First-principles data

Compound  Symmetry  System  Functional  Formation energy [eV]
beryllium cadmium zinc sulfide (Be3CdZn3S7)  #160  neutral interstitial Li atom (Li_i), pure-element reservoirs, 42-atom supercell  PBEsol  0.57
tungsten vanadium selenide (WV3Se8)  -  neutral vacant Se site (Va_Se) (site 4 of 4) in a sheet, pure-element reservoirs, 36-atom supercell  PBEsol  1.58